DFT (r2SCAN) predicts that BaLa2S4 (I-42d, #122) has a theoretical electronic band gap of 2.49 eV.